First-principles data

Calculations on Hf5ZrGa2O2 (Amm2) with DFT-HSE06 yield a theoretical bandgap of 0.00 eV.
With DFT-r2SCAN, we obtain for Ru4Pt3 (Imm2) a theoretical bandgap of 0.00 eV.